| Crystal | Symmetry | Functional | Result |
|---|---|---|---|
| Ti2NbMoS8 | P3m1 | DFT (r2SCAN) | average DOS within approximately ±0.4 eV of the Fermi level 0.331 states/eV per atom |
| MnNiSe2 | R3m | DFT-LDA | average DOS within approximately ±0.2 eV of the Fermi level 0.603 states/eV per atom; mean Fermi speed 3.015 10⁵ m/s; degree of spin polarisation around EF 28.03 %; maximum atom-resolved spin moment 2.874 μ_B |